Computed values

Formula, Symmetry, Functional, Result, measured
LiBaPdAl intermetallic, "P4/nmm, no. 129", PBE, crystal density 4.03 g/cc; decomposition energy (negative if stable) 84 meV per atom; cohesive energy of the solid 3.07 eV per atom; Fermi-level density of states 0.49 per eV per atom, -
mercury tin selenide (HgSnSe2), "R-3m, no. 166", r2SCAN+rVV10, net magnetization 0.00 μB per atom, -
NaSi2N3, "Cmc21, no. 36", r2SCAN, bulk modulus B 200 GPa, -
ThPtAsN, "P4/nmm, no. 129", r2SCAN, crystal density 11.57 g/cc; decomposition energy (negative if stable) 146 meV per atom; cohesive energy of the solid 5.96 eV per atom; Fermi-level density of states 0.28 per eV per atom, -
RbTlBr3, P-1, r2SCAN+rVV10, ΔEf -1.17 eV per atom, -
Mn5Cl8, P-3m1, r2SCAN+U+rVV10, calculated Eg (direct) 2.42 eV, -
magnesium zirconium bromide (Mg2ZrBr6), "R3m, no. 160", HSE06, calculated band gap 1.59 eV, -
Tl4GeS4, Cc, r2SCAN, calculated band gap 2.08 eV, Tl4GeS4 (phase not stated): band gap = 2.1 eV
rubidium cadmium indium phosphide (RbCdIn2P3), "P3m1, no. 156", r2SCAN, ΔEf -0.38 eV per atom, -
NaLiV2Cl6, P312, r2SCAN+U, crystal density 2.69 g/cc, -
silver lead fluoride (AgPbF6), "P-1, no. 2", r2SCAN+rVV10, calculated band gap 1.03 eV, -
Yb2FeP2, Ibam, r2SCAN, crystal density 7.70 g/cc; decomposition energy (negative if stable) 70 meV per atom; cohesive energy of the solid 4.21 eV per atom; Fermi-level density of states 0.43 per eV per atom, -
mercury scandium selenide (HgSc2Se4), "P-3m1, no. 164", r2SCAN+rVV10, bulk modulus B 43 GPa, -
Cs2Ag2ZrTe4, C222, r2SCAN, r2SCAN high-frequency relative permittivity 5.70, -
calcium nickel silicide (CaNiSi2), "Cmcm, no. 63", PBE, crystal density 3.76 g/cc; cohesive energy of the solid 4.50 eV per atom; Fermi-level density of states 0.32 per eV per atom, -
pentaniobium trisilicide, "P63/mcm, no. 193", r2SCAN, ΔEf -0.63 eV per atom, Nb5Si3 (I4/mcm): formation enthalpy = -452.2 kJ/mol